Calculated properties

According to r2SCAN meta-GGA, SrHfSiO5 (C2/c) has an energy separation between the two highest valence bands of 0.03 eV.

According to r2SCAN+rVV10, RbAg2PSe3S (Cm) has an energy separation between the two highest valence bands of 0.76 eV.

At the r2SCAN meta-GGA level, tetragonal AgPN$_2$ (I$\bar{4}$2d) shows an energy separation between the two highest valence bands of 0.13 eV.

According to r2SCAN meta-GGA, RbK2AgO2 (Pnnm) has an energy separation between the two highest valence bands of 0.00 eV.

According to r2SCAN meta-GGA, cubic InRbCs$_2$F$_6$ (Fm$\bar{3}$m) has an energy separation between the two highest valence bands of 0.00 eV.

At the r2SCAN meta-GGA level, monoclinic Zn$_2$K$_2$O$_3$ (P2$_1$/c) shows an energy separation between the two highest valence bands of 0.06 eV.

According to r2SCAN meta-GGA, KBeAs (P-6m2) has an energy separation between the two highest valence bands of 0.00 eV.

At the r2SCAN+rVV10 level, C17H15N3O4S (P-1) shows an energy separation between the two highest valence bands of 0.17 eV.